Calculated properties

| formula | space group | system | functional | result |
|---|---|---|---|---|
| AlAs (aluminum arsenide) | F-43m | interstitial Cu at the As core of the 60° perfect dislocation, Burgers vector 1/2⟨110⟩, line along ⟨110⟩, glide plane (111), core structure: glide set, with a 5/7 ring and a single period, one defect per 16.1 Å of line | r²SCAN | distance between copper and its closest atom in the bulk, charge +1 2.49 angstrom; Lowdin charge of Cu, bulk defect in charge state +1 0.83 e |
| GaN (gallium(III) nitride) | P6<sub>3</sub>mc | Cu substituting for Ga at an a-type threading edge dislocation (TED), Burgers vector 1/3⟨11-20⟩, line along [0001], glide plane (1-100), core structure: 8 ring, one defect per 10.4 Å of line | r²SCAN | distance between copper and its closest atom in the bulk, charge -1 1.96 angstrom; Lowdin charge of Cu, bulk defect in charge state -1 1.23 e; m<sub>Hirshfeld</sub>(Cu) in the bulk, q = -1 0.62 μB |